Calculated properties

Calculations on RbGa7 (R-3m, no. 166) with DFT (r2SCAN) yield a compression modulus of 46 GPa. With DFT (r2SCAN), we obtain for Ta4FeP (P4/mcc) a shear modulus μ of 119 GPa and a Young's modulus of 303 GPa.